Relaxed structures from a DFT study of SiH2CH3 adsorbed on Si-terminated CoSi2(111) precovered with 1.8 PF3 per nm²

They can include metastable forms and reference structures, such as a clean host or a free molecule. Learned potentials proposed many of the starting structures, and made any amorphous part.

A slab (CCo36F6H5P2Si73), relaxed in rev-vdW-DF2 with the first 54 atoms held:
123
Lattice="11.3475 0 0 -5.6737 9.8272 0 0 0 27.5" pbc="T T F"
Si 0 2.184 6
Si 3.783 2.184 6
Si 7.565 2.184 6
Si -1.891 5.46 6
Si 1.891 5.46 6
Si 5.674 5.46 6
Si -3.782 8.735 6
Si 0 8.735 6
Si 3.783 8.735 6
Co 1.891 1.092 6.772
Co 5.674 1.092 6.772
Co 9.456 1.092 6.772
Co 0 4.368 6.772
Co 3.783 4.368 6.772
Co 7.565 4.368 6.772
Co -1.891 7.643 6.772
Co 1.891 7.643 6.772
Co 5.674 7.643 6.772
Si 0 0 7.544
Si 3.783 0 7.544
Si 7.565 0 7.544
Si -1.891 3.276 7.544
Si 1.891 3.276 7.544
Si 5.674 3.276 7.544
Si -3.783 6.552 7.544
Si 0 6.552 7.544
Si 3.783 6.552 7.544
Si 1.891 1.092 9.088
Si 5.674 1.092 9.088
Si 9.456 1.092 9.088
Si 0 4.368 9.088
Si 3.783 4.368 9.088
Si 7.565 4.368 9.088
Si -1.891 7.643 9.088
Si 1.891 7.643 9.088
Si 5.674 7.643 9.088
Co 0 0 9.861
Co 3.783 0 9.861
Co 7.565 0 9.861
Co -1.891 3.276 9.861
Co 1.891 3.276 9.861
Co 5.674 3.276 9.861
Co -3.783 6.552 9.861
Co 0 6.552 9.861
Co 3.783 6.552 9.861
Si 0 2.184 10.633
Si 3.783 2.184 10.633
Si 7.565 2.184 10.633
Si -1.891 5.46 10.633
Si 1.891 5.46 10.633
Si 5.674 5.46 10.633
Si -3.782 8.735 10.633
Si 0 8.735 10.633
Si 3.783 8.735 10.633
Si 7.57 0.012 12.172
Si -1.868 3.261 12.184
Si 1.896 3.294 12.181
Si 5.66 3.261 12.183
Si -0.005 6.542 12.173
Si 3.796 6.541 12.173
Si -3.776 6.568 12.182
Si -1.864 9.812 12.179
Si 5.657 9.811 12.179
Co 7.57 2.195 12.934
Co -1.898 5.447 12.936
Co 5.69 5.447 12.933
Co 0.029 2.164 12.957
Co 3.762 2.164 12.956
Co 1.895 5.484 12.961
Co 0.035 8.72 12.956
Co 3.757 8.719 12.957
Co -3.777 8.76 12.957
Si 5.676 1.091 13.695
Si 9.456 1.091 13.692
Si 0 4.365 13.694
Si 3.786 4.364 13.692
Si 7.565 4.37 13.73
Si -1.887 7.641 13.679
Si 1.892 7.64 13.749
Si 5.675 7.64 13.677
Si 1.892 1.094 13.755
Si 7.555 2.228 15.219
Si 5.699 5.448 15.224
Si -1.939 5.45 15.229
Si 0.031 2.166 15.26
Si 3.736 2.165 15.26
Si 1.885 5.516 15.258
Si 0.047 8.711 15.253
Si 3.723 8.71 15.254
Si -3.791 8.8 15.258
Co 5.667 1.094 15.998
Co 9.445 1.095 15.993
Co -0.014 4.371 15.993
Co 3.777 4.368 15.989
Co -1.895 7.656 15.966
Co 5.666 7.652 15.962
Co 7.55 4.377 16.176
Co 1.882 1.1 16.396
Co 1.886 7.645 16.399
Si -1.869 3.25 16.623
Si 5.628 3.246 16.642
Si -0.106 6.503 16.643
Si -1.81 9.777 16.644
Si 5.573 9.773 16.641
Si 7.557 0.114 16.659
Si 1.883 3.392 16.657
Si 3.88 6.499 16.651
Si -3.781 6.642 16.688
Si 7.409 4.833 18.389
H 7.561 6.51 18.385
P 1.871 1.09 18.459
P 1.88 7.643 18.459
H 6.067 4.891 19.06
F -3.807 9.54 19.248
F 0.685 1.767 19.265
F 3.053 1.763 19.272
H -1.621 4.777 19.318
F 1.874 6.273 19.257
F 0.696 8.325 19.263
F 3.063 8.321 19.269
C 8.734 4.458 19.668
H 8.773 3.37 19.845
H -2.842 4.96 20.619

A slab (CCo36F6H5P2Si73), relaxed in rev-vdW-DF2 with the first 54 atoms held:
123
Lattice="11.3475 0 0 -5.6737 9.8272 0 0 0 27.5" pbc="T T F"
Si 0 2.184 6
Si 3.783 2.184 6
Si 7.565 2.184 6
Si -1.891 5.46 6
Si 1.891 5.46 6
Si 5.674 5.46 6
Si -3.782 8.735 6
Si 0 8.735 6
Si 3.783 8.735 6
Co 1.891 1.092 6.772
Co 5.674 1.092 6.772
Co 9.456 1.092 6.772
Co 0 4.368 6.772
Co 3.783 4.368 6.772
Co 7.565 4.368 6.772
Co -1.891 7.643 6.772
Co 1.891 7.643 6.772
Co 5.674 7.643 6.772
Si 0 0 7.544
Si 3.783 0 7.544
Si 7.565 0 7.544
Si -1.891 3.276 7.544
Si 1.891 3.276 7.544
Si 5.674 3.276 7.544
Si -3.783 6.552 7.544
Si 0 6.552 7.544
Si 3.783 6.552 7.544
Si 1.891 1.092 9.088
Si 5.674 1.092 9.088
Si 9.456 1.092 9.088
Si 0 4.368 9.088
Si 3.783 4.368 9.088
Si 7.565 4.368 9.088
Si -1.891 7.643 9.088
Si 1.891 7.643 9.088
Si 5.674 7.643 9.088
Co 0 0 9.861
Co 3.783 0 9.861
Co 7.565 0 9.861
Co -1.891 3.276 9.861
Co 1.891 3.276 9.861
Co 5.674 3.276 9.861
Co -3.783 6.552 9.861
Co 0 6.552 9.861
Co 3.783 6.552 9.861
Si 0 2.184 10.633
Si 3.783 2.184 10.633
Si 7.565 2.184 10.633
Si -1.891 5.46 10.633
Si 1.891 5.46 10.633
Si 5.674 5.46 10.633
Si -3.782 8.735 10.633
Si 0 8.735 10.633
Si 3.783 8.735 10.633
Si 7.571 0.02 12.184
Si -1.867 3.262 12.179
Si 1.896 3.281 12.174
Si 5.66 3.262 12.18
Si -0.015 6.536 12.184
Si 3.808 6.537 12.184
Si -3.777 6.571 12.18
Si -1.877 9.818 12.174
Si 5.671 9.819 12.174
Co 1.897 5.466 12.927
Co 0.016 8.726 12.928
Co 3.779 8.726 12.929
Co 0.029 2.167 12.96
Co 3.763 2.165 12.961
Co 7.57 2.213 12.958
Co -1.914 5.442 12.959
Co 5.705 5.442 12.958
Co -3.777 8.761 12.962
Si 5.677 1.089 13.69
Si 9.458 1.089 13.691
Si 0.002 4.367 13.691
Si 3.784 4.367 13.69
Si -1.888 7.643 13.693
Si 1.893 7.641 13.719
Si 5.675 7.643 13.693
Si 1.891 1.091 13.75
Si 7.565 4.368 13.761
Si 1.883 5.499 15.213
Si 0.027 8.719 15.215
Si 3.741 8.72 15.215
Si 0.041 2.158 15.257
Si 3.726 2.158 15.258
Si 7.556 2.232 15.261
Si -1.936 5.444 15.262
Si 5.704 5.442 15.261
Si -3.791 8.798 15.261
Co 5.666 1.094 15.988
Co 9.445 1.095 15.989
Co -0.01 4.374 15.99
Co 3.775 4.374 15.989
Co -1.898 7.65 15.993
Co 5.663 7.649 15.994
Co 1.883 7.639 16.145
Co 1.882 1.097 16.398
Co 7.556 4.373 16.399
Si 7.555 0.041 16.631
Si -1.809 3.228 16.649
Si 5.572 3.226 16.647
Si 1.882 3.392 16.647
Si -0.042 6.541 16.636
Si 3.806 6.54 16.634
Si -3.791 6.664 16.649
Si -1.802 9.777 16.66
Si 5.565 9.776 16.659
P 1.879 1.11 18.462
P 7.55 4.375 18.464
Si 1.888 7.734 18.552
H 0.683 8.511 19.022
H 3.086 8.524 19.016
F 0.696 1.801 19.256
F 3.063 1.801 19.255
F 7.55 3.007 19.26
F -2.614 5.059 19.262
F 6.364 5.058 19.259
H 1.021 5.496 19.345
F -3.794 9.576 19.269
H 2.803 5.522 19.365
C 1.901 6.122 19.554
H 1.885 6.398 20.619

A slab (CCo36F6H5P2Si73), relaxed in rev-vdW-DF2 with the first 54 atoms held:
123
Lattice="11.3475 0 0 -5.6737 9.8272 0 0 0 27.5" pbc="T T F"
Si 0 2.184 6
Si 3.783 2.184 6
Si 7.565 2.184 6
Si -1.891 5.46 6
Si 1.891 5.46 6
Si 5.674 5.46 6
Si -3.782 8.735 6
Si 0 8.735 6
Si 3.783 8.735 6
Co 1.891 1.092 6.772
Co 5.674 1.092 6.772
Co 9.456 1.092 6.772
Co 0 4.368 6.772
Co 3.783 4.368 6.772
Co 7.565 4.368 6.772
Co -1.891 7.643 6.772
Co 1.891 7.643 6.772
Co 5.674 7.643 6.772
Si 0 0 7.544
Si 3.783 0 7.544
Si 7.565 0 7.544
Si -1.891 3.276 7.544
Si 1.891 3.276 7.544
Si 5.674 3.276 7.544
Si -3.783 6.552 7.544
Si 0 6.552 7.544
Si 3.783 6.552 7.544
Si 1.891 1.092 9.088
Si 5.674 1.092 9.088
Si 9.456 1.092 9.088
Si 0 4.368 9.088
Si 3.783 4.368 9.088
Si 7.565 4.368 9.088
Si -1.891 7.643 9.088
Si 1.891 7.643 9.088
Si 5.674 7.643 9.088
Co 0 0 9.861
Co 3.783 0 9.861
Co 7.565 0 9.861
Co -1.891 3.276 9.861
Co 1.891 3.276 9.861
Co 5.674 3.276 9.861
Co -3.783 6.552 9.861
Co 0 6.552 9.861
Co 3.783 6.552 9.861
Si 0 2.184 10.633
Si 3.783 2.184 10.633
Si 7.565 2.184 10.633
Si -1.891 5.46 10.633
Si 1.891 5.46 10.633
Si 5.674 5.46 10.633
Si -3.782 8.735 10.633
Si 0 8.735 10.633
Si 3.783 8.735 10.633
Si 0.005 0.019 12.18
Si 1.907 3.268 12.174
Si 5.68 3.296 12.184
Si 9.454 3.269 12.174
Si -3.759 6.537 12.179
Si 3.768 6.537 12.18
Si 0.006 6.558 12.174
Si -1.905 9.812 12.184
Si 1.917 9.813 12.184
Co 3.799 2.175 12.928
Co 7.562 2.176 12.927
Co 0.006 8.743 12.929
Co 0.006 2.21 12.961
Co -1.861 5.442 12.96
Co 1.872 5.442 12.962
Co 5.678 5.488 12.959
Co -3.805 8.716 12.958
Co 3.813 8.716 12.958
Si 1.896 1.091 13.691
Si 5.676 1.092 13.719
Si 9.458 1.091 13.69
Si 3.785 4.365 13.693
Si 7.567 4.366 13.691
Si -1.888 7.643 13.69
Si 1.892 7.642 13.693
Si 0.001 4.368 13.75
Si 5.674 7.643 13.761
Si 3.811 2.168 15.215
Si 7.527 2.171 15.213
Si -0.008 8.778 15.215
Si -0.006 2.245 15.258
Si -1.848 5.437 15.256
Si 1.833 5.435 15.261
Si 5.665 5.506 15.262
Si -3.828 8.719 15.261
Si 3.813 8.718 15.261
Co 1.886 1.097 15.989
Co 9.447 1.095 15.989
Co 3.773 4.37 15.993
Co 7.555 4.373 15.99
Co -1.9 7.651 15.988
Co 1.881 7.65 15.994
Co 5.674 1.101 16.145
Co -0.009 4.373 16.399
Co 5.664 7.648 16.399
Si -0.008 0.112 16.647
Si 9.351 3.226 16.647
Si 5.662 3.318 16.636
Si -3.7 6.505 16.649
Si 3.681 6.503 16.649
Si -1.931 9.815 16.632
Si 1.913 9.812 16.634
Si 1.979 3.224 16.66
Si -0.011 6.671 16.659
P -0.023 4.368 18.462
P 5.661 7.652 18.464
Si 5.598 1.048 18.553
H 4.335 1.725 19.023
H -0.187 9.443 19.017
H 7.165 2.879 19.313
F -0.029 2.997 19.255
F -1.213 5.048 19.255
F 1.156 5.049 19.269
F 5.661 6.284 19.261
F -4.502 8.335 19.259
F 4.476 8.337 19.26
H 7.969 1.29 19.39
C 7.017 1.816 19.551
H 6.75 1.733 20.616

A slab (CCo36F6H5P2Si73), relaxed in rev-vdW-DF2 with the first 54 atoms held:
123
Lattice="11.3475 0 0 -5.6737 9.8272 0 0 0 27.5" pbc="T T F"
Si 0 2.184 6
Si 3.783 2.184 6
Si 7.565 2.184 6
Si -1.891 5.46 6
Si 1.891 5.46 6
Si 5.674 5.46 6
Si -3.782 8.735 6
Si 0 8.735 6
Si 3.783 8.735 6
Co 1.891 1.092 6.772
Co 5.674 1.092 6.772
Co 9.456 1.092 6.772
Co 0 4.368 6.772
Co 3.783 4.368 6.772
Co 7.565 4.368 6.772
Co -1.891 7.643 6.772
Co 1.891 7.643 6.772
Co 5.674 7.643 6.772
Si 0 0 7.544
Si 3.783 0 7.544
Si 7.565 0 7.544
Si -1.891 3.276 7.544
Si 1.891 3.276 7.544
Si 5.674 3.276 7.544
Si -3.783 6.552 7.544
Si 0 6.552 7.544
Si 3.783 6.552 7.544
Si 1.891 1.092 9.088
Si 5.674 1.092 9.088
Si 9.456 1.092 9.088
Si 0 4.368 9.088
Si 3.783 4.368 9.088
Si 7.565 4.368 9.088
Si -1.891 7.643 9.088
Si 1.891 7.643 9.088
Si 5.674 7.643 9.088
Co 0 0 9.861
Co 3.783 0 9.861
Co 7.565 0 9.861
Co -1.891 3.276 9.861
Co 1.891 3.276 9.861
Co 5.674 3.276 9.861
Co -3.783 6.552 9.861
Co 0 6.552 9.861
Co 3.783 6.552 9.861
Si 0 2.184 10.633
Si 3.783 2.184 10.633
Si 7.565 2.184 10.633
Si -1.891 5.46 10.633
Si 1.891 5.46 10.633
Si 5.674 5.46 10.633
Si -3.782 8.735 10.633
Si 0 8.735 10.633
Si 3.783 8.735 10.633
Si 0.005 0.023 12.179
Si 1.907 3.268 12.173
Si 5.679 3.294 12.185
Si 9.448 3.266 12.172
Si -3.757 6.536 12.179
Si 3.768 6.537 12.181
Si 0.006 6.559 12.173
Si -1.903 9.813 12.182
Si 1.916 9.813 12.183
Co 3.801 2.173 12.935
Co 7.557 2.173 12.934
Co 0.008 8.746 12.934
Co 0 2.214 12.959
Co -1.861 5.438 12.955
Co 1.872 5.442 12.961
Co 5.68 5.486 12.957
Co -3.802 8.719 12.957
Co 3.815 8.72 12.955
Si 1.893 1.093 13.68
Si 5.672 1.089 13.73
Si 9.456 1.091 13.695
Si 3.787 4.365 13.693
Si 7.567 4.365 13.693
Si -1.887 7.642 13.678
Si 1.894 7.644 13.692
Si 0.002 4.37 13.75
Si 5.672 7.641 13.755
Si 3.807 2.16 15.229
Si 7.524 2.166 15.219
Si -0.01 8.775 15.223
Si -0.011 2.251 15.255
Si -1.848 5.435 15.252
Si 1.837 5.44 15.258
Si 5.665 5.506 15.262
Si -3.844 8.712 15.258
Si 3.816 8.717 15.258
Co 1.873 1.1 15.967
Co 9.448 1.099 15.996
Co 3.776 4.369 15.991
Co 7.56 4.371 15.994
Co -1.905 7.649 15.963
Co 1.885 7.654 15.989
Co 5.664 1.088 16.176
Co -0.008 4.379 16.4
Co 5.662 7.645 16.396
Si -0.006 0.112 16.643
Si 1.977 3.224 16.647
Si 5.674 3.323 16.622
Si -3.695 6.506 16.643
Si -0.013 6.678 16.649
Si 1.931 9.819 16.645
Si 9.353 3.227 16.66
Si 3.677 6.5 16.657
Si -1.981 9.8 16.69
H 3.811 0.039 18.39
Si 5.345 0.728 18.388
P -0.006 4.379 18.46
P 5.671 7.651 18.459
H 0.281 9.349 19.046
F -4.481 8.336 19.248
F -0.004 3.012 19.265
F -1.185 5.064 19.268
F 1.182 5.06 19.258
F 5.677 6.287 19.267
F 4.498 8.34 19.271
H 4.272 2.77 19.351
C 5.044 2.059 19.681
H 5.976 2.625 19.84
H 4.738 1.607 20.635

A slab (CCo36F6H5P2Si73), relaxed in rev-vdW-DF2 with the first 54 atoms held:
123
Lattice="11.3475 0 0 -5.6737 9.8272 0 0 0 27.5" pbc="T T F"
Si 0 2.184 6
Si 3.783 2.184 6
Si 7.565 2.184 6
Si -1.891 5.46 6
Si 1.891 5.46 6
Si 5.674 5.46 6
Si -3.782 8.735 6
Si 0 8.735 6
Si 3.783 8.735 6
Co 1.891 1.092 6.772
Co 5.674 1.092 6.772
Co 9.456 1.092 6.772
Co 0 4.368 6.772
Co 3.783 4.368 6.772
Co 7.565 4.368 6.772
Co -1.891 7.643 6.772
Co 1.891 7.643 6.772
Co 5.674 7.643 6.772
Si 0 0 7.544
Si 3.783 0 7.544
Si 7.565 0 7.544
Si -1.891 3.276 7.544
Si 1.891 3.276 7.544
Si 5.674 3.276 7.544
Si -3.783 6.552 7.544
Si 0 6.552 7.544
Si 3.783 6.552 7.544
Si 1.891 1.092 9.088
Si 5.674 1.092 9.088
Si 9.456 1.092 9.088
Si 0 4.368 9.088
Si 3.783 4.368 9.088
Si 7.565 4.368 9.088
Si -1.891 7.643 9.088
Si 1.891 7.643 9.088
Si 5.674 7.643 9.088
Co 0 0 9.861
Co 3.783 0 9.861
Co 7.565 0 9.861
Co -1.891 3.276 9.861
Co 1.891 3.276 9.861
Co 5.674 3.276 9.861
Co -3.783 6.552 9.861
Co 0 6.552 9.861
Co 3.783 6.552 9.861
Si 0 2.184 10.633
Si 3.783 2.184 10.633
Si 7.565 2.184 10.633
Si -1.891 5.46 10.633
Si 1.891 5.46 10.633
Si 5.674 5.46 10.633
Si -3.782 8.735 10.633
Si 0 8.735 10.633
Si 3.783 8.735 10.633
Si 7.575 0.014 12.185
Si -1.876 3.266 12.172
Si 1.901 3.291 12.186
Si 5.686 3.271 12.169
Si -3.776 6.549 12.174
Si -0.009 6.537 12.183
Si 3.809 6.537 12.185
Si -1.866 9.812 12.187
Si 5.66 9.81 12.172
Co 0.011 2.176 12.93
Co 3.799 2.182 12.914
Co -3.776 8.732 12.927
Co 7.573 2.209 12.957
Co -1.91 5.439 12.965
Co 5.706 5.436 12.956
Co 1.897 5.484 12.967
Co 0.031 8.716 12.967
Co 3.762 8.713 12.974
Si 1.902 1.093 13.663
Si 5.683 1.091 13.691
Si 9.46 1.089 13.687
Si 0.004 4.362 13.69
Si 3.789 4.367 13.691
Si -1.891 7.641 13.687
Si 5.678 7.637 13.681
Si 7.566 4.364 13.755
Si 1.893 7.642 13.782
Si 0.022 2.159 15.224
Si 3.776 2.184 15.195
Si -3.802 8.777 15.223
Si 7.563 2.246 15.256
Si -1.951 5.431 15.261
Si 5.722 5.428 15.254
Si 1.893 5.49 15.277
Si 0.023 8.731 15.277
Si 3.759 8.727 15.299
Co 1.916 1.115 15.962
Co 5.682 1.103 15.992
Co 9.445 1.101 15.974
Co -0.008 4.372 15.987
Co 3.788 4.378 15.993
Co -1.9 7.649 15.983
Co 5.668 7.629 15.962
Co 7.561 4.369 16.394
Co 1.874 7.643 16.401
Si 3.789 0.014 16.635
Si 7.565 0.107 16.648
Si 1.896 3.288 16.626
Si -0.104 6.5 16.625
Si 3.861 6.51 16.647
Si -3.792 6.662 16.639
Si -0.001 0.006 16.709
Si -1.802 3.22 16.65
Si 5.572 3.225 16.672
P 7.57 4.381 18.459
P 1.787 7.62 18.466
Si -5.073 9.79 19.009
H -3.78 9.032 19.051
F -2.584 5.068 19.244
F 1.793 6.244 19.248
F 0.557 8.27 19.223
F 7.577 3.019 19.269
F 6.395 5.072 19.265
F 2.919 8.323 19.318
H 1.671 2.174 19.463
H -0.105 2.297 19.55
H 5.241 8.994 19.736
C 0.759 1.661 19.797
H 0.798 1.553 20.892

A slab (Co36F6P2Si72), relaxed in rev-vdW-DF2 with the first 54 atoms held:
116
Lattice="11.3475 0 0 -5.6737 9.8272 0 0 0 27.5" pbc="T T F"
Si 0 2.184 6
Si 3.783 2.184 6
Si 7.565 2.184 6
Si -1.891 5.46 6
Si 1.891 5.46 6
Si 5.674 5.46 6
Si -3.782 8.735 6
Si 0 8.735 6
Si 3.783 8.735 6
Co 1.891 1.092 6.772
Co 5.674 1.092 6.772
Co 9.456 1.092 6.772
Co 0 4.368 6.772
Co 3.783 4.368 6.772
Co 7.565 4.368 6.772
Co -1.891 7.643 6.772
Co 1.891 7.643 6.772
Co 5.674 7.643 6.772
Si 0 0 7.544
Si 3.783 0 7.544
Si 7.565 0 7.544
Si -1.891 3.276 7.544
Si 1.891 3.276 7.544
Si 5.674 3.276 7.544
Si -3.783 6.552 7.544
Si 0 6.552 7.544
Si 3.783 6.552 7.544
Si 1.891 1.092 9.088
Si 5.674 1.092 9.088
Si 9.456 1.092 9.088
Si 0 4.368 9.088
Si 3.783 4.368 9.088
Si 7.565 4.368 9.088
Si -1.891 7.643 9.088
Si 1.891 7.643 9.088
Si 5.674 7.643 9.088
Co 0 0 9.861
Co 3.783 0 9.861
Co 7.565 0 9.861
Co -1.891 3.276 9.861
Co 1.891 3.276 9.861
Co 5.674 3.276 9.861
Co -3.783 6.552 9.861
Co 0 6.552 9.861
Co 3.783 6.552 9.861
Si 0 2.184 10.633
Si 3.783 2.184 10.633
Si 7.565 2.184 10.633
Si -1.891 5.46 10.633
Si 1.891 5.46 10.633
Si 5.674 5.46 10.633
Si -3.782 8.735 10.633
Si 0 8.735 10.633
Si 3.783 8.735 10.633
Si 0.012 0.014 12.186
Si -1.879 3.269 12.174
Si 1.906 3.268 12.174
Si 5.688 3.293 12.187
Si -3.751 6.534 12.186
Si 0.012 6.544 12.174
Si 3.776 6.534 12.186
Si -1.899 9.807 12.187
Si 1.924 9.809 12.188
Co 3.796 2.176 12.916
Co 7.578 2.177 12.917
Co 0.013 8.728 12.917
Co 0.012 2.208 12.962
Co -1.855 5.439 12.961
Co 1.877 5.437 12.963
Co 5.685 5.486 12.963
Co -3.8 8.712 12.963
Co 3.821 8.713 12.962
Si 1.9 1.089 13.694
Si 5.682 1.087 13.681
Si 9.465 1.089 13.694
Si 3.79 4.362 13.694
Si 7.574 4.363 13.696
Si -1.882 7.638 13.695
Si 1.898 7.637 13.695
Si 0.006 4.365 13.761
Si 5.68 7.64 13.789
Si 3.806 2.17 15.206
Si 7.541 2.17 15.205
Si 0 8.763 15.206
Si -0.001 2.243 15.264
Si -1.841 5.431 15.263
Si 1.84 5.431 15.265
Si 5.673 5.481 15.275
Si -3.801 8.726 15.275
Si 3.802 8.724 15.274
Co 1.889 1.094 15.991
Co 5.672 1.093 16
Co 9.455 1.093 15.992
Co 3.78 4.369 15.991
Co 7.564 4.369 15.993
Co -1.892 7.644 15.992
Co 1.891 7.644 15.992
Co -0.003 4.369 16.392
Co 5.672 7.645 16.391
Si -0.002 0.108 16.645
Si -3.695 6.501 16.647
Si 3.688 6.5 16.646
Si 3.787 0.007 16.673
Si 7.554 0.007 16.674
Si 1.989 3.22 16.669
Si 9.352 3.219 16.668
Si 5.67 3.269 16.673
Si -0.002 6.67 16.668
P -0.006 4.372 18.459
P 5.668 7.649 18.461
F -0.006 3.005 19.255
F -1.19 5.056 19.255
F 1.178 5.055 19.255
F 5.668 6.281 19.255
F -4.495 8.333 19.254
F 4.483 8.333 19.254
